Calculated properties

| Formula | Symmetry | Case | Theory | Result |
|---|---|---|---|---|
| ZrTe | P-6m2 | - | vdW-DF-cx | theoretical band gap 0.0 eV |
| CoCuInSb | P2/m | +1.6% uniaxial strain along [010] | mBEEF | density of states within about 0.2 eV of the Fermi level 0.459 states/eV per atom |
| AlC2OTi4 | P-6m2 | - | HISS | bulk modulus 197 GPa |
| Hf2Nb5 | I4/mmm | - | r²SCAN | density 10.17 g/cm³; mean distance to the nearest neighbour 2.869 Å; lattice constant a 3.328 Å; lattice constant c 24.22 Å; mean distance from the Hf site to its 8 nearest neighbours 3.056 Å |